Computed values

According to DD-PBE0 on HSE06 geometries, a substitutional zinc dopant complexed with a substitutional arsenic dopant in Si-I (charge 0, spin 1/2, about Cs symmetry, nucleus: Si with 3 Si at 2.33 to 2.36 Å and 1 Zn at 2.41 Å, with the most spin, mean of 2 alike) has a N↑ − N↓ in the atom's Voronoi cell of 0.142 electrons.
According to r2SCAN on HSE06 geometries, a vacancy on the nitrogen sublattice complexed with a substitutional titanium impurity at the silicon site in beta-Si3N4 (charge -3, spin 1, on the N site with 3 Si at a mean 1.74 Å, about Cs symmetry, nucleus: Si with 3 N at 1.79 to 1.84 Å and 1 Ti at 2.48 Å, 2.48 Å from the atom with the most spin, mean of 2 alike) (remark: the ground state is unsure) has a N↑ − N↓ in the atom's Voronoi cell of 0.114 electrons.
According to DD-PBE0 on HSE06 geometries, interstitial In in zinc-blende InP in F-43m (charge +2, spin 1/2, about Td symmetry, nucleus: In with 4 P at 2.54 to 2.64 Å, 5.26 Å from the atom with the most spin, mean of 4 alike) has a N↑ − N↓ in the atom's Voronoi cell of 0.055 electrons.
According to r2SCAN on HSE06 geometries, a substitutional iron impurity at the silicon site in 4H-SiC (4H polytype, charge 0, spin 2, on the hexagonal site of Si, about Cs symmetry, nucleus: C with 3 Si at 1.85 to 1.86 Å and 1 Fe at 1.98 Å, 1.98 Å from the atom with the most spin) has a N↑ − N↓ in the atom's Voronoi cell of 0.174 electrons.